DFT results

fragmentation of a free ReBr molecule into Re⁺ + Br⁻ by inelastic electron scattering / ωB97M-V//ωB97X-D3(BJ) (remark: not checked against measurements; a ground state's spin is unsure) / thermochemical threshold energy at 0 K 7.05 eV
gas-phase dissociative electron attachment e⁻ + SeEt2 → SeEt + C2H5⁻ / r2SCAN-D4//ωB97X-D3(BJ) (remark: not checked against measurements) / thermochemical threshold energy at 0 K 2.82 eV
gas-phase dissociative electron attachment e⁻ + GaH2(NMe2) → GaH(NMe2) + H⁻ / ωB97M-V//ωB97X-D3(BJ) (remark: not checked against measurements) / thermochemical threshold energy at 0 K 2.72 eV
gas-phase dissociative ionization e⁻ + InCl3(NMe3) → InCl2(NMe3)⁺ + Cl + 2 e⁻ / r2SCAN-D4//ωB97X-D3(BJ) (remark: not checked against measurements) / thermochemical threshold energy at 0 K 10.80 eV
gas-phase dissociative ionization e⁻ + HfF4(SMe2) → HfF3(SMe2) + F⁺ + 2 e⁻ / r2SCAN-D4//ωB97X-D3(BJ) (remark: not checked against measurements) / thermochemical threshold energy at 0 K 24.49 eV
gas-phase ion-pair formation e⁻ + GaMe(SiMe3) → Ga(SiMe3)⁺ + CH3⁻ + e⁻ / r2SCAN-D4//ωB97X-D3(BJ) (remark: not checked against measurements) / thermochemical threshold energy at 0 K 8.35 eV
the gas-phase dissociative electron attachment e⁻ + MgH2 → MgH + H⁻ / r2SCAN-D4//ωB97X-D3(BJ) (remark: not checked against measurements) / thermochemical threshold energy at 0 K 2.16 eV
gas-phase ion-pair formation e⁻ + Rh(MeCp)2 → Rh(MeCp)⁺ + MeCp⁻ + e⁻ / PBE0-D3(BJ)//ωB97X-D3(BJ) (remark: not checked against measurements) / thermochemical threshold energy at 0 K 8.45 eV